First-principles data

Compound	Symmetry	Case	Method	Remark	Result
α-cristobalite SiO2(101) with 4.9 single silanols per nm²	-	surface O atom (bonded to Si, and to Sc of the adsorbate; 0.4 Å below the adsorbate-free surface's top heavy atom) beside the adsorbed product of the step O-Sc(C5H5)2* + O3 → O-Sc(C5H5)(C5H5O3)* (earlier: ScCp3 binds at O-H and loses Cp as CpH), coverage 0.61 per nm²	r2SCAN on r2SCAN+rVV10 geometries	the product may have lower forms	Q_Bader of O (ground state) -1.49 e; Bader charge of O with the core hole (hole charge included) -0.85 e
OH-terminated m-ZrO2(-111) (4.5 bridging OH nm⁻²)	-	surface O atom (bonded to Zr, and to Zr of the adsorbate; accepting an H bond from O; 0.4 Å above the adsorbate-free surface's top heavy atom) beside the adsorbed product of the step O-Zr(NMe2)3* → O-Zr(NMe2)(NMeCH2)* + HNMe2 (earlier: Zr(NMe2)4 binds at O-H and loses NMe2 as HNMe2), adsorbed at a surface density of 0.75 × 10¹⁴ per cm²	r2SCAN on r2SCAN+rVV10 geometries	the product may have lower forms	Q_Bader of O (ground state) -1.25 e; Bader charge of O with the core hole (hole charge included) -0.76 e
cubic Sc2O3	No. 206	zirconium dopant on a scandium site paired with a fluorine dopant on an oxygen site, charge state 0, at the Sc site coordinated by 6 O at 2.08–2.16 Å	r²SCAN	-	q_Bader(O) averaged over 2 atoms 3.1 Å from the defect center -1.38 e; Bader effective charge of an individual O atom at a distance of 3.3 Å from the defect center -1.38 e; Bader effective charge of an individual O atom at a distance of 3.4 Å from the defect center -1.39 e; Bader effective charge of an individual O atom at a distance of 3.5 Å from the defect center -1.38 e; Bader effective charge of an individual O atom at a distance of 4.2 Å from the defect center -1.38 e; Bader effective charge of an individual Sc atom at a distance of 4.2 Å from the defect center 1.97 e
bare, unpassivated (001) surface of the monoclinic polymorph of HfO2	-	surface O atom (bonded to 2 Hf, and to Si of the adsorbate; 0.2 Å below the adsorbate-free surface's top heavy atom; one of 2 alike) beside intact adsorbed Si2Cl6, adsorbed at a surface density of 0.95 × 10¹⁴ per cm²	r2SCAN on r2SCAN+rVV10 geometries	the surface is metastable, as it has a lower form; at best metastable, as a reacted form is lower	Q_Bader of O (ground state) -1.47 e; Bader charge of O with the core hole (hole charge included) -0.89 e; range (max − min) of O 1s shifts over like atoms in the initial-state approximation 0.24 eV
MgO	Fm-3m	vacancy of O next to interstitial H, charge +1, atom: O with 6 Mg at 2.08 to 2.14 Å, 2.9 Å from the defect	r²SCAN	the H fills the vacancy	QTAIM atomic charge of O in the ground state -1.67 e; Δq_Bader(O) relative to the pristine bulk 0.00 e
C-type (bixbyite) Y2O3(111) without adsorbates	-	surface O atom (bonded to H and 3 Y; 0.2 Å above the adsorbate-free surface's top heavy atom) beside reacted acetylacetone (enol) (split into C5H7O2 (on Y) and H (on O)), adsorbed at a surface density of 0.52 × 10¹⁴ per cm²	r2SCAN on r2SCAN+rVV10 geometries	other products may be lower	Q_Bader of O (ground state) -1.41 e; Bader charge of O with the core hole (hole charge included) -0.88 e
clean Mo(110)	-	O atom (bonded to C, and to Mo of the surface) of intact adsorbed Cr(CO)6, adsorbed at a surface density of 0.89 × 10¹⁴ per cm²	r2SCAN on r2SCAN+rVV10 geometries	-	Q_Bader of O (ground state) -1.14 e; Bader charge of O with the core hole (hole charge included) -0.77 e; ΔN_Bader of the adsorbate (core-hole state minus ground state, overestimates charge transfer) 0.86
HfZrO4	No. 7	nitrogen dopant on an oxygen site paired with a lanthanum dopant on a hafnium site, polar orthorhombic phase, Hf and Zr in alternate (001) planes, charge 0, on the O site with 2 Hf at 2.12 to 2.24 Å and 2 Zr at 2.15 to 2.26 Å, atom: O with 2 Zr at 2.12 to 2.25 Å, 1 Hf at 2.16 Å and 1 La at 2.44 Å, 2.4 Å from the defect	r²SCAN	-	QTAIM atomic charge of O in the ground state -1.35 e; Δq_Bader(O) relative to the pristine bulk -0.01 e
hydroxyl-covered hexagonal La2O3(0001) bearing 10.0 OH groups per square nanometer	-	surface O atom (bonded to O and 5 La; 3.5 Å below the adsorbate-free surface's top heavy atom) beside reacted ClF3 (split into ClF2 (on La) and F (on La)), adsorbed at a surface density of 0.83 × 10¹⁴ per cm²	r2SCAN on r2SCAN+rVV10 geometries	one of several forms of this termination; the surface is metastable, as it has a lower form; other products may be lower; a little less sure, as it converged slowly	Bader charge of O with the core hole (hole charge included) -0.44 e
amorphous Ta2O5 with 4.7 OH per nm²	-	surface O atom (bonded to H and 2 Ta, and to Zr of the adsorbate; donating an H bond to N; 1.7 Å below the adsorbate-free surface's top heavy atom) beside the adsorbed product of the step O-H* + Zr(NMe2)4 → O-Zr(NMe2)3* + HNMe2, coverage 0.79 per nm²	r2SCAN on r2SCAN+rVV10 geometries	one small patch, and a learned potential made the glass; the surface is metastable, as it has a lower form; the product may have lower forms	Q_Bader of O (ground state) -1.32 e; Bader charge of O with the core hole (hole charge included) -1.06 e
ZnO(0001) (wurtzite, hydroxylated, 5.6 bridging OH/nm²)	-	surface O atom (bonded to 2 H and Zn; donating an H bond to Cl, donating an H bond to O; 0.7 Å above the adsorbate-free surface's top heavy atom) beside reacted SiHCl3 (split into Cl2HSi (on O) and Cl (on Zn)), adsorbed at a surface density of 0.92 × 10¹⁴ per cm²	r2SCAN on r2SCAN+rVV10 geometries	the slab has an unscreened polarization field; other products may be lower	Q_Bader of O (ground state) -1.33 e; Bader charge of O with the core hole (hole charge included) -1.09 e
rutile GeO2	-	nickel dopant on a germanium site, charge 0, atom: O with 1 Ni at 1.87 Å and 2 Ge at 1.87 to 1.91 Å, 1.9 Å from the defect	r²SCAN	-	QTAIM atomic charge of O in the ground state -1.13 e; Δq_Bader(O) relative to the pristine bulk 0.16 e